Simulation summary

formula; symmetry; theory; remark; formation energy [eV/atom]
MgCa2Te3; Immm; GGA-PBEsol; -; -1.36
CaGeH6; R-3; SevenNet-l3i5 (machine-learned potential); -; 0.02
Pt5Cr; P4/mmm; vdW-DF2; -; -0.09
Pd6SbTe2; I4mm; TM; doubtful: it includes the strain energy of another functional's geometry; -0.40
C16H12N8O2; P-1; r2SCAN+D3(BJ); -; -0.04
Co2Mo2W; I4mm; r²SCAN; -; 0.12
MnFe2PdNi2; P4mm; DFT-LDA; doubtful: it includes the strain energy of another functional's geometry; 0.15
InCdAgSe3; Cc; HSE; -; -0.61
C10H10Cl2N2Pd; C2/m; rev-vdW-DF2; doubtful: it includes the strain energy of another functional's geometry; -0.12
Ag7Cu3; C2/m; r2SCAN+D3(BJ)-ATM; doubtful: it includes the strain energy of another functional's geometry; 0.07
SnInZr; Cmcm; r²SCAN; -; -0.42
Ti5TaCo6; Cmmm; PET-OMat-S (machine-learned potential); -; -0.35
ordered Cs0.5Na2Li0.5Bi; P3m1; MACE-MPA-0 (machine-learned potential); -; -0.36
HfTa2VO8; C222; r²SCAN; -; -3.16
HgCd3SeTe3; Cm; HSE; -; -0.54
GaIrV3Te8; R3m; GGA-PBEsol; -; -0.31
Co2YB2; I4/mmm; HSE; doubtful: it includes the strain energy of another functional's geometry; -0.37
SnAuMn2S4; I-42m; r²SCAN; doubtful: it includes the strain energy of another functional's geometry; -0.55
TlNaAs; C2/m; TM; doubtful: it includes the strain energy of another functional's geometry; -0.17
MoNi2S2Se4; P3m1; vdW-DF-cx; doubtful: it includes the strain energy of another functional's geometry; -0.39
Cd4PbS5; Imm2; PET-MAD-S 1.6 (machine-learned potential); -; -0.74
ordered LiBa0.5Sr0.25Ca0.25Bi; C2/m; HSE; -; -0.97
CrZrNbN3; I4mm; HSE; doubtful: it includes the strain energy of another functional's geometry; -1.12
Au2PtSc3; P4/mmm; OFR2; -; -0.96
ordered Hf1.5Zr0.5NTe; P3m1; DFT-LDA; doubtful: it includes the strain energy of another functional's geometry; -1.32
SrLi2Pd; Cmcm; r²SCAN; -; -0.32
SnIn2Co2Sb; R3m; r2SCAN+rVV10; -; 0.04
Mg2Ba2Sb2O; I4/mmm; SevenNet-l3i5 (machine-learned potential); -; -1.33
SbInO3; Cm; RPA@r2SCAN; -; -1.57
Sr2MgAl7; P-4m2; OFR2; -; -0.26
Tl4CsH5; R-3m; GGA-PBEsol; -; 0.29
Al2Fe3Ti; P4/mmm; BLYP; doubtful: it includes the strain energy of another functional's geometry; -0.37